Computed values

[rev-vdW-DF2] the reaction Mo(CH2CHCHCH2)3(g) + 5 NH3(g) → Mo(s) + 5 HCN(g) + 7 CH4(g) (remark: this method missed its lab check, putting depositions too far uphill): reaction energy (electronic) = 2.13 eV, Gibbs free energy of reaction at 200 °C and 1 bar partial pressure of each gas = -3.09 eV, Gibbs free energy of reaction at 300 °C and 1 bar partial pressure of each gas = -4.03 eV, Gibbs free energy of reaction at 400 °C and 1 bar partial pressure of each gas = -4.96 eV
[r2SCAN+rVV10//rev-vdW-DF2] reaction ZrBr4(g) + 4 SiH2I2(g) → ZrSi2(s) + 2 SiBr2(g) + 4 H2(g) + 8 I(g) (remark: this method missed its lab check, putting depositions too far uphill): reaction energy (electronic) = 17.96 eV, Gibbs free energy of reaction at 200 °C and 1 bar partial pressure of each gas = 13.31 eV, Gibbs free energy of reaction at 300 °C and 1 bar partial pressure of each gas = 12.37 eV, Gibbs free energy of reaction at 400 °C and 1 bar partial pressure of each gas = 11.43 eV
[RPBE//rev-vdW-DF2] the reaction 3 Ni(s) + O3(g) → 3 NiO(s) (remark: not checked against measurements): reaction energy (electronic) = -4.60 eV, Gibbs free energy of reaction at 200 °C and 1 bar partial pressure of each gas = -3.66 eV, Gibbs free energy of reaction at 300 °C and 1 bar partial pressure of each gas = -3.48 eV, Gibbs free energy of reaction at 400 °C and 1 bar partial pressure of each gas = -3.29 eV
[optB88-vdW//rev-vdW-DF2] the reaction MoF5(g) + 17/12 Si3H8(g) → MoSi2(s) + 1/4 SiF4(g) + 2 SiF2(g) + 17/3 H2(g) (remark: this method missed its lab check, putting depositions too far uphill): reaction energy (electronic) = -4.35 eV, Gibbs free energy of reaction at 200 °C and 1 bar partial pressure of each gas = -7.36 eV, Gibbs free energy of reaction at 300 °C and 1 bar partial pressure of each gas = -7.92 eV, Gibbs free energy of reaction at 400 °C and 1 bar partial pressure of each gas = -8.49 eV